SrGdO4 [Cm] | DFT (PBEsol) | Gd-site bond length averaged over the 8 nearest neighbours: 2.451 angstrom